Computed values

α-cristobalite SiO2(101) surface with a single-silanol density of 4.9 nm⁻², reaction O-ZnMe* + H → O-Zn(CH2)* + H2 (hydrogen abstraction by a radical; following O-H* + ZnMe2 → O-ZnMe* + CH4; the grafted Zn is bonded to one O of the surface), 1.63 nm² cell
functional: ωB97M-V//r2SCAN+rVV10 with a CCSD(T) cluster correction
remark: not checked against measurements
E_a (relative to the adsorbed state): 0.38 eV
TS energy vs. separated reactants: 0.38 eV
E_b,rev referenced to the adsorbed products: 0.53 eV
overall activation energy, largest rise from any state to a later one, with desorption included: 0.38 eV